First-principles data

When Zr₂HfS₆ in P3̄1m is calculated with r²SCAN+rVV10 (remark: doubtful: it includes the strain energy of another functional's geometry), the mixing energy relative to HfS₂ and ZrS₂ in the P3̄m1 structure is 0.668 meV atom⁻¹.